| formula | space group | case | method | lowest optical phonon at the zone centre (negative if imaginary) [cm⁻¹] |
|---|---|---|---|---|
| triclinic TiTeSe₂S₂ | No. 2 | +2.4% isotropic strain within the (100) plane | rVV10 | -104.0 |
| orthorhombic TaIrCu | No. 44 | - | r²SCAN | 110.9 |